DFT results

YS on Ga2AsP(001) was studied in r2SCAN, where its areal energy density of the interface equals 0.09 J m⁻². the MgLa/6H-SiC(0001) interface was studied in r2SCAN, where its areal energy density of the interface equals 0.96 J m⁻². Within r2SCAN, the MoP/β-Ga₂O₃(001) interface is found to have an areal energy density of the interface of 1.80 J m⁻². Within r2SCAN, the Ni₃Si/Si(111) interface, with P segregation is found to have an areal energy density of the interface of 0.47 J m⁻². Within r2SCAN, the MgPd/BP(001) interface is found to have an areal energy density of the interface of 0.90 J m⁻². V2C on N-terminated diamond(001) was studied in r2SCAN, where its areal energy density of the interface equals 3.17 J m⁻². Within r2SCAN, the NbCo₂/c-BN(001) interface is found to have an areal energy density of the interface of 3.63 J m⁻². the HfW₂/H-terminated diamond(100) interface was studied in r2SCAN, where its areal energy density of the interface equals 3.02 J m⁻². Within r2SCAN, GdB6 on O-terminated diamond(111) is found to have an areal energy density of the interface of -7.40 J m⁻². Within r2SCAN, the ErSi/ZnTe(110) interface is found to have an areal energy density of the interface of 0.14 J m⁻². Within r2SCAN, Co2Si on 3C-SiC(110) is found to have an areal energy density of the interface of 2.40 J m⁻². the Sb/InGaAs₂(110) interface was studied in r2SCAN, where its areal energy density of the interface equals 0.59 J m⁻². the Hf₅Ge₃/3C-SiC(110) interface was studied in r2SCAN, where its areal energy density of the interface equals 1.85 J m⁻². the Pd/AlAs(001) interface was studied in r2SCAN, where its areal energy density of the interface equals -1.57 J m⁻². the NiAl/c-BN(110) interface was studied in r2SCAN, where its areal energy density of the interface equals 3.84 J m⁻². the PtZn/ZnSe(110) interface was studied in r2SCAN, where its areal energy density of the interface equals 1.38 J m⁻². the TaNi₂/AlN(0001̄) interface was studied in r2SCAN, where its areal energy density of the interface equals 2.36 J m⁻². YGe on GaAs(001) was studied in r2SCAN, where its areal energy density of the interface equals -1.09 J m⁻². Pt2Si on Ge(110) was studied in r2SCAN, where its areal energy density of the interface equals 0.67 J m⁻². the IrSn₂/diamond(100) interface was studied in r2SCAN, where its areal energy density of the interface equals 4.71 J m⁻². YB12 on InGaP2(110) was studied in r2SCAN, where its areal energy density of the interface equals 1.59 J m⁻². Zr3Si2 on Si(111), with segregated Al was studied in r2SCAN, where its areal energy density of the interface equals 0.77 J m⁻². TiAl3 on InGaP2(110) was studied in r2SCAN, where its areal energy density of the interface equals 0.57 J m⁻². ScIr on Ge(001) was studied in r2SCAN, where its areal energy density of the interface equals 0.62 J m⁻². Within r2SCAN, the YSn₃/AlGaN₂(0001) interface is found to have an areal energy density of the interface of 0.06 J m⁻². Within r2SCAN, the TaPd₂/Si(111) interface is found to have an areal energy density of the interface of -0.14 J m⁻². Within r2SCAN, ScPd2Ga on Si(111) is found to have an areal energy density of the interface of 0.06 J m⁻². Within r2SCAN, the TiSb/AlGaAs₂(001) interface is found to have an areal energy density of the interface of 0.45 J m⁻². the NbRh/4H-SiC(0001) interface was studied in r2SCAN, where its areal energy density of the interface equals 0.41 J m⁻². Within r2SCAN, the ScAg₄/diamond(110) interface is found to have an areal energy density of the interface of 3.64 J m⁻². the Ni₂Si/CdS(0001̄) interface was studied in r2SCAN, where its areal energy density of the interface equals 1.37 J m⁻². the ScAu/AlN(0001̄) interface was studied in r2SCAN, where its areal energy density of the interface equals 1.37 J m⁻².